Q: What does r2SCANh give for orthorhombic perovskite calcium zirconium sulfide?
A: The energy of formation is -2.1 eV per atom.

In the lab, CaAl2O4 (orthorhombic) shows a density of 2.98 g/cm³ (single crystal).
Task: estimate the DFT (r2SCAN) result for monoclinic CaAl₂O₄ (monocalcium aluminate) (#11).
Answer: density 3.64 g/cm³, energy above competing phases -13 meV/atom and cohesive energy 6.27 eV/atom

Task: estimate the DFT (r2SCAN) result for triclinic La₃₆W₅SeO₇₂ (#2).
Answer: energy of formation -3.4 eV per atom

Task: estimate the r2SCAN+U result for monoclinic ZnNiTe₃O₈ (#5).
Answer: volume 14 Å³ per atom